First-principles data

Formula & Space group & Functional & Calculated energy gap [eV] \\
\hline
SnZrO$_{4}$ & P2/c & DFT-r2SCAN & 4.14 \\